At the r2SCAN+SOC level, Ga substituting for Al in NbRu2Al (Fm-3m) (1 in 8) shows a density of states within about 0.4 eV of the Fermi energy of 0.070 states/eV per atom.
According to DFT (r2SCAN), a P atom occupying a S lattice site in tetragonal MgS (P4_2/mnm) (on 1 of 16 sublattice sites) has a net spin magnetization integrated over the cell of 0.998 μB and a largest local spin magnetic moment μ_spin of 0.333 μB.
At the HISS level, trigonal Al3Co2Ni (P3m1) shows a density of states within about 0.2 eV of the Fermi energy of 0.244 states/eV per atom, a degree of spin polarisation around EF of 29.10 % and a largest local spin magnetic moment μ_spin of 1.996 μB.
According to r2SCAN+rVV10, the orthorhombic Al5Ni3Ru2 (100) surface (Cmmm) (4.1 Å thick film) (remark: doubtful: it includes the strain energy of another functional's geometry) has a surface formation energy of 2.46 J m-2.
At the PBEsol+SOC level, WC-type MoN (P-6m2) shows a density of states within about 0.4 eV of the Fermi energy of 0.562 states/eV per atom.
At the DFT (r2SCAN) level, a thin film exposing the (001) face of Ga2NbV2 (approximately 10 Å in thickness, {110}-oriented in the parent tetragonal frame, tungsten in place of the outermost vanadium) shows an electron work function of 4.55 eV.
According to DFT (PBEsol), the hexagonal GeRhTi (11-20) surface (P6_3/mmc) (8.6 Å thick film) has a calculated band gap Eg of 0.00 eV.
At the HSE12 level, monoclinic BiBrCaS2 (C2/m) shows a calculated minimum vertical band gap of 3.152 eV.
At the DFT (r2SCAN) level, monoclinic Al2BiGa4N8Sc (Pm) shows an energy at which optical absorption first reaches 10 per micrometre of 2.027 eV, an optical reflectivity at a wavelength of 589 nm of 26.02 %, a 589 nm refractive index of 2.940, an extinction coefficient k at 589 nm of 0.610, a 193 nm refractive index of 2.318 and an extinction coefficient k at 193 nm of 1.879.
At the r2SCAN+D3(BJ)-ATM level, a Bi atom occupying a Cd lattice site (site 1 of 2) in tetragonal ordered Cd0.25Hg0.375Zn0.375S (P-4) (on 1 of 4 sublattice sites) shows a calculated largest gap near EF of 1.120 eV and a calculated highest occupied to lowest unoccupied eigenvalue gap of 0.000 eV.
At the DFT (r2SCAN) level, W4Mo3 (R3m) shows a lattice constant a of 4.472 Å, a cell parameter along the c axis of 19.15 Å, a ρ of 15.37 g/cm³, a mean NN distance of 2.735 Å and a smallest interatomic separation of 2.734 Å.
At the HISS level, the rhombohedral SeZn (11-20) surface (R3m) (4.0 Å thick film) (remark: doubtful: it includes the strain energy of another functional's geometry) shows a surface formation energy of 0.31 J m-2. In experiments on SeZn (F-43m), the surface energy is 0.6 J/m² ((110) face, fracture energy, fracture experiments).